Calculated properties

Cu2Se3Si [Imm2, orthorhombic]; r2SCAN+rVV10; atomic volume: 20.4 Å³/atom
NiO4S [Cmcm, orthorhombic]; r2SCAN meta-GGA; largest site-resolved magnetic moment: 1.68 μB; volume magnetization μ_0M: 0.00 T; energy gain of the FM state over the most stable alternative spin configuration: -16 meV per magnetic atom [expt.: ordered moment = 2.1 μB (orthorhombic, for Ni, 4.2 K)]
Al22Mg7O40 [Cm, monoclinic]; r2SCAN meta-GGA; calculated smallest direct band-gap energy E_g,dir: 4.56 eV
AgGa5Se8 [P-42m, tetragonal]; r2SCAN+rVV10; total magnetic moment per atom: 0.00 Bohr magnetons per atom